{"compound": "Ba2IrPdO6", "space_group": "Fm-3m", "system": "on the lattice of Ba2IrNiO6", "method": "r2SCAN", "magnetic moment per atom [μB/atom]": 0.42}
{"compound": "Mn4TiSc", "space_group": "F-43m", "method": "LDA+SOC", "magnetic moment per atom [μB/atom]": 0.22}
{"compound": "NbCrC2", "space_group": "P4/mmm", "method": "AM05", "magnetic moment per atom [μB/atom]": 0.44}
{"compound": "GaZn3Mn4Si4", "space_group": "Amm2", "system": "lattice parameters set to Mn4Zn3GaGe4 values", "method": "PBEsol", "magnetic moment per atom [μB/atom]": 0.64}